Simulation summary

Compound & System & Theory & Remark & Log10 of the uptake rate on bare SiGe over that on SiO2 (400 °C) \\
\hline
bare Si0.5Ge0.5(100), with buckled dimers (p(2×2)) versus amorphous SiO2 with 4.1 OH per nm² & initial uptake of SiCl4 with no inhibitor, gas-phase precursor at a pressure of 10 Pa & transition-state theory on rev-vdW-DF2//r2SCAN+rVV10 (no better than guessing on published processes) & this method missed its lab check on sticking probabilities; first steps on ideal surfaces, not a film's selectivity; one patch of a glass that a learned potential made; the reference surface relaxed to a lower form; the slab has a lower form; this approach missed its lab check on selectivity; uptake on bare SiGe is rough & 5.2 \\